With DFT-r2SCAN, we obtain for Ca<sub>2</sub>PCl (R-3m) a ρ<sub>calc</sub> of 2.39 g/cm^3.
With DFT-PBEsol, we obtain for cubic La3TlN (Pm-3m) a ρ<sub>calc</sub> of 8.13 g/cm^3 and a Fermi-level density of states of 0.51 per eV per atom.
Calculations on Ba<sub>3</sub>Al<sub>2</sub>Te<sub>6</sub> (C2/c) with r2SCAN+rVV10 with independent particles and HSE06's gap, where absorption reaches 1 per μm (remark: 0.32 eV above the gap) yield a photon energy at α = 1 × 10⁴ cm⁻¹ of 2.81 eV.
Calculations on Ti4GaC3 (R-3m) with DFT-PBEsol yield a phonon-limited resistivity along the most conductive direction at 300 K of 14.69 μΩ-cm, a ρ<sub>max</sub>/ρ<sub>min</sub> over crystal directions of 1.78, a Ziman resistivity ρ<sub>e</sub>-ph at T = 77 K of 1.67 μΩ-cm, a relative temperature coefficient of the electron-phonon resistivity, d(ln ρ)/dT, at 300 K of 0.45 % per K, an electron mean free time in the Drude model at 300 K of 25.3 fs and a DFT-PBEsol intraband plasma frequency of 3.35 eV.
Calculations on CrS2 (C2/m) with r2SCAN+rVV10 yield a ρ<sub>calc</sub> of 3.64 g/cm^3 and an atomisation energy per atom of 4.16 eV per atom.
Calculations on V<sub>3</sub>Mo<sub>3</sub>P<sub>2</sub> (I222) with DFT-r2SCAN yield a Fermi velocity (RMS average) of 2.08 10⁵ m/s.
Calculations on KTcO3 (Pm-3m) with DFT-r2SCAN yield a magnitude of the spin polarisation P at the Fermi energy of 0.0 %.
Calculations on LuNiGa2 (Cmcm) with DFT-r2SCAN yield a spectrally averaged (700–1350 nm) volume-normalised absorption of a small nanosphere in water of 5.2 μm² per μm³ and a spectrally averaged (400–700 nm) volume-normalised absorption of a small nanosphere in water of 15.7 μm² per μm³.